Calculated properties

We ran HSE06 with spin–orbit coupling on electrons in β-GaSe in P63/mmc and found that its thermopower at 600 K for a doping level of 1e+18 cm⁻³ is -642 μV/K, its thermopower at 600 K for a doping level of 1e+19 cm⁻³ is -444 μV/K, its thermopower at 600 K for a doping level of 1e+20 cm⁻³ is -254 μV/K and its thermopower at 600 K for a doping level of 1e+21 cm⁻³ is -88 μV/K. When holes in Hg3SeS2 in No. 9 is calculated with r2SCAN with spin–orbit coupling (remark: The undoped crystal's own electrons and holes change the coefficient by 10 μV/K or more up to 10¹⁹ per cm³ at 300 K, up to 10²⁰ at 600 K and up to 10²⁰ at 900 K, and the second set's often at heavier doping and lower temperature too. Those values, of which some even have their sign reversed, hang on the overlap, and on giving electrons and holes the same relaxation time. r2SCAN can close a real gap), the peak thermoelectric power factor per relaxation time at 300 K is 12 ×10¹⁰ W/(m K² s), the peak thermoelectric power factor per relaxation time at 600 K is 33 ×10¹⁰ W/(m K² s) and the peak thermoelectric power factor per relaxation time at 900 K is 54 ×10¹⁰ W/(m K² s). We ran r2SCAN meta-GGA on Nb2(PO4)3 in C2/c and found that its mean vibrational wavenumber of the Nb sublattice is 254 1/cm, its mean vibrational wavenumber of the P sublattice is 635 1/cm and its mean vibrational wavenumber of the O sublattice is 485 1/cm. We ran r2SCAN meta-GGA on Sb2O(SO4)2 in No. 92 (remark: without LO-TO splitting) and found that its top zone-centre optical mode is 1183 1/cm.